DFT results

YTaAl [P4/nmm], (100) surface, 4.1 Å film; HSE12; density of states within about 0.2 eV of the Fermi level 0.370 states/eV per atom
tetragonal Nb8Au(110) slab [I4/mmm], 6.8 Å thick; GGA-PBEsol; density of states within about 0.2 eV of the Fermi level 1.290 states/eV per atom
cubic PdAsS [P213], P incorporated on the S sublattice, 1-in-8 replacement; r2SCAN+SOC; density of states within about 0.4 eV of the Fermi level 0.414 states/eV per atom
monoclinic Sr2Bi2O2Se3(010) slab [C2/m], 4.1 Å thick; HSE12; ionization energy 5.83 eV